Calculated properties

Compound	Case	Theory	Energy relative to the unstrained cell [meV/atom]	Uniaxial stress, positive in tension [N/m]
WS2	sheet, +0.5% uniaxial strain in its plane, at right angles to a shortest lattice vector	GFN1-xTB (tight binding)	0.258	0.551